DFT results

compound	symmetry	system	theory	remark	result	measured
ε1-copper germanide	#59	-	DFT-PBEsol	-	phonon-limited resistivity at 300 K along the best direction 6.06 μΩ cm; ratio of the highest to the lowest resistivity by direction 1.54; phonon-limited resistivity at 77 K by Ziman's formula 1.23 μΩ cm; rise of the phonon-limited resistivity with temperature at 300 K 0.357 % per K; Drude lifetime of the electrons at 300 K 13.8 fs; plasma energy in PBEsol 6.94 eV	-
Cr2 O5 Si1	#2	temperature: 600	DFT (r2SCAN)	without scattering by spins	lattice thermal conductivity in its best direction at 600 K by the Boltzmann equation in r2SCAN 15.74 W/(m K); mean lattice thermal conductivity with one isotope of each element at 600 K by the Boltzmann equation in r2SCAN 14.00 W/(m K); lattice thermal conductivity along a at 600 K by the Boltzmann equation in r2SCAN 14.82 W/(m K); lattice thermal conductivity along b at 600 K by the Boltzmann equation in r2SCAN 13.07 W/(m K); lattice thermal conductivity along c at 600 K by the Boltzmann equation in r2SCAN 14.01 W/(m K)	-
Mo1 N3 Nd1	#33	-	hybrid DFT (HSE06)	4f levels left out	calculated least direct gap 1.91 eV	-
Al4 Be2 Cu1	#63	-	DFT (r2SCAN)	-	energy of formation 0.07 eV per atom	-
Ge1 S1 Se1 Sn1	#160	-	HSE06+D3	-	calculated least direct gap 0.48 eV; density 5.22 g/cm³; energy above competing phases 86 meV/atom	-
Ag2 Sn2 Sr1	#139	(101) surface plane	DFT (r2SCAN)	-	work function 3.30 eV	-
B4 Mo2 P1 Sc1	#187	-	DFT (r2SCAN)	-	net moment 0.00 μB per atom	-
Mg2 S1 Te1	#160	-	r2SCAN+rVV10 with independent particles and HSE06's gap, where absorption reaches 1 per μm	1.07 eV above the gap	photon energy at which absorption reaches 1 per μm 3.42 eV	-
Cu2Ge	Pnma	-	DFT (r2SCAN)	-	shear modulus 24 GPa; Young's modulus 68 GPa	-
V6MnFe3	R-3m	-	DFT (r2SCAN)	-	bulk modulus 132 GPa	-
tetragonal zircon BiVO4	I41/amd	-	r2SCANh	-	calculated least direct gap 3.60 eV; calculated band gap with spin-orbit coupling 3.37 eV; density 6.31 g/cm³; energy above competing phases -61 meV/atom	density 6.25 g/cm³ (dreyerite, X-ray)
Tb3HfS6	Pnnm	-	DFT-PBEsol	-	PBEsol gap of the bands other than f, at the valence in the Hubbard-I limit 0.0 eV	-
TiMo2	I4/mmm	-	DFT (r2SCAN)	-	root-mean-square Fermi velocity 5.64 10⁵ m/s	-
Cu1 O2 Pt1	#53	temperature: 300	hybrid DFT (HSE06)	-	share of the heat-carrying phonons' scattering that is by four-phonon collisions in HSE06 at 300 K 11 %; free path beyond which half of the heat is carried at 300 K by the Boltzmann equation in HSE06 237.8 nm	-
LiAgSe2	P21/c	(110) surface	r2SCAN+rVV10	may be polar	surface energy 0.43 J/m²	-
tantalum trisulfide	#11	-	r2SCAN, for the best-conducting or the mean polarisation	-	energy of the lowest plasmon for the best-conducting or the mean polarisation 2.93 eV	-
Ba2Nd7P6	C2/m	-	r2SCAN+rVV10	-	density 5.25 g/cm³; energy above competing phases 24 meV/atom; states at Fermi level 0.37 per eV per atom	-
Al1 As1 Ge2 Si2	#31	temperature: 300	DFT-PBEsol	-	lattice thermal conductivity in its best direction at 300 K by the Boltzmann equation in PBEsol 66.17 W/(m K); mean lattice thermal conductivity with one isotope of each element at 300 K by the Boltzmann equation in PBEsol 59.46 W/(m K); share of the heat-carrying phonons' scattering that is by four-phonon collisions at 300 K by the Boltzmann equation in PBEsol 14.4 %; free path beyond which half of the heat is carried at 300 K by the Boltzmann equation in PBEsol 591.0 nm; lattice thermal conductivity along a at 300 K by the Boltzmann equation in PBEsol 66.17 W/(m K); lattice thermal conductivity along b at 300 K by the Boltzmann equation in PBEsol 42.40 W/(m K)	-
tin sesquiselenide	#166	-	r2SCAN, from the optical spectrum	-	plasma energy of the free electrons 3.45 eV	-
Rh1 Sr3	#12	-	vdW-DF-cx	-	energy of formation -0.12 eV per atom	-
Ge1 O4 W1	#65	-	r2SCAN+U	-	bulk modulus 262 GPa	-
monoclinic GaAlO$_{3}$	-	temperature: 300, grain: 20, mass of: Ga, mass: 27.0	Boltzmann equation in the hybrid HSE06, with Ga's mass set to 27	-	share of the lattice thermal conductivity that is tunnelling between modes at 300 K by the Boltzmann equation in HSE06, with one element's mass changed 1.48 %; share of the heat-carrying phonons' scattering that is by four-phonon collisions at 300 K by the Boltzmann equation in HSE06, with one element's mass changed 3.7 %; free path beyond which half of the heat is carried at 300 K by the Boltzmann equation in HSE06, with one element's mass changed 48.5 nm; lattice thermal conductivity along a at 300 K by the Boltzmann equation in HSE06, with one element's mass changed 23.76 W/(m K); lattice thermal conductivity along b at 300 K by the Boltzmann equation in HSE06, with one element's mass changed 37.58 W/(m K); lattice thermal conductivity along c at 300 K by the Boltzmann equation in HSE06, with one element's mass changed 27.10 W/(m K)	-
S3 Sb4 Se3	#11	-	r2SCAN+rVV10	-	bulk modulus 27 GPa	-
silicon monotelluride	#36	-	r2SCAN+D4	-	density 4.46 g/cm³; energy above competing phases 63 meV/atom	-
wolframite-type gallium tantalate	-	-	DFT (r2SCAN)	-	electronic permittivity by r2SCAN 4.62	-
Ba1 Sc3 Te6	#12	-	DFT (r2SCAN)	-	energy of formation -1.48 eV per atom	-
GaSi2Se	P-3m1	(10-10) surface	r2SCAN+rVV10	-	surface energy 1.29 J/m²	-
Cs2 O6 Sb1 V1	#62	temperature: 900, bands: hse06, carriers: electrons, doping: 19	r2SCAN's bands fitted to HSE06's (with spin-orbit coupling)	-	band gap of the bands used, in HSE06 with spin-orbit coupling 4.44 eV	-
Mg4 Ni1 O5	#12	double counting: following, kelvin: 600	r2SCAN+DMFT at 600 K, paramagnetic	-	paramagnet's gap by DMFT 6.0 eV; paramagnet's largest lasting local moment along one axis by DMFT 1.89 μB; largest instantaneous local moment along one axis by DMFT 1.91 μB	-
B4 H1 Li1 Mg3 Sn1	#156	(0001) surface plane, another cut	DFT (r2SCAN)	perhaps lowered by a distortion	surface energy 0.56 J/m²	-
Hf1 Mo1	#221	-	DFT (r2SCAN)	the magnetic order is undecided	net moment 0.29 μB per atom	-
Co3 Ge3 Rh1 Sn3 Te6	#148	temperature: 300	DFT (r2SCAN)	-	lattice thermal conductivity in its best direction at 300 K by the Boltzmann equation in r2SCAN 3.71 W/(m K); mean lattice thermal conductivity with one isotope of each element at 300 K by the Boltzmann equation in r2SCAN 3.54 W/(m K); share of the heat-carrying phonons' scattering that is by four-phonon collisions at 300 K by the Boltzmann equation in r2SCAN 5.8 %; free path beyond which half of the heat is carried at 300 K by the Boltzmann equation in r2SCAN 85.4 nm; lattice thermal conductivity along a at 300 K by the Boltzmann equation in r2SCAN 3.34 W/(m K); lattice thermal conductivity along b at 300 K by the Boltzmann equation in r2SCAN 3.34 W/(m K)	-